First-principles data

LDA+U predicts that Pb2MnWO6 (lead manganese tungstate) (C2/m, monoclinic) (spins parallel) has a total magnetic moment per atom of 0.50 μ_B/atom.
r²SCAN gives Mn2PtPdNi2 (P4/mmm) (at 4 GPa) a V/N of 13.1 Å³ per atom.